Computed values

Compound	Symmetry	Method	Result
IrOsO4	I41md	GGA-PBEsol	density 11.74 g/cm³; states at Fermi level 0.44 per eV per atom
RhKCs2F6	Fm-3m	HSE06	calculated band gap 4.64 eV